{"compound": "ZrMoCN", "space_group": "R3m", "method": "MACE-MPA-0 (machine-learned potential)", "volume per atom [A^3/atom]": 11}
{"compound": "Cu2Ni3Sn2", "space_group": "Cm", "method": "PET-OMAD-S (machine-learned potential)", "remark": "doubtful: it relaxed to a cell whose proportions differ from the given one's by over 8%", "volume per atom [A^3/atom]": 15}
{"compound": "NdNi2Bi2", "space_group": "P4/nmm", "method": "PBE", "volume per atom [A^3/atom]": 22}
{"compound": "BaPtSb", "space_group": "P-6m2", "method": "PET-MAD-S 1.6 (machine-learned potential)", "volume per atom [A^3/atom]": 30}